crystal  space group  functional  result
La4BiNS2  Cmcm  r2SCAN+rVV10  mean Bader basin volume (La) 23.8 Å³; mean Bader basin volume (Bi) 48.5 Å³; mean Bader basin volume (N) 16.2 Å³; mean Bader basin volume (S) 29.6 Å³
RbCu4Se3  P4/mmm  r2SCAN  mean Bader basin volume (Rb) 26.4 Å³; mean Bader basin volume (Cu) 13.7 Å³; mean Bader basin volume (Se) 26.7 Å³
C13H10N2O3  P-1  r2SCAN+rVV10  mean Bader basin volume (C) 9.9 Å³; mean Bader basin volume (H) 5.5 Å³; mean Bader basin volume (O) 15.2 Å³; mean Bader basin volume (N) 17.2 Å³
Fe2TcCl8  C2/m  r2SCAN+U+rVV10  mean Bader basin volume (Fe) 12.9 Å³; mean Bader basin volume (Tc) 12.4 Å³; mean Bader basin volume (Cl) 29.6 Å³